First-principles data

| crystal | functional | remark | ΔE of dissociation at 0 K [eV] |
|---|---|---|---|
| the gas-phase dissociation ZnMe(OPh)⁺ → ZnMe⁺ + OPh | ωB97M-V//ωB97X-D3(BJ) | not checked against measurements | 2.87 |
| TaClBr2⁺ → Br⁺ + TaClBr in the gas phase | ωB97M-V//ωB97X-D3(BJ) | not checked against measurements; a ground state's spin is unsure | 8.36 |